* a Si dangling bond (backed by three Si) near the interface of HfO2 on Si(001), 0.6 Å into the Si from interface 1, the upper (001) face of Si against HfO2, total charge +1, reaction: Si-H → bare Si + H in a nearby bond: HISS (remark: one path at one site in one model; the same calculation in HSE06 missed its lab check) E$_{TS}$ relative to neutral passivated site + hole at Si VBM 2.15 eV, relative energy of the final state, referenced to the neutral passivated site and a Si VBM hole 1.02 eV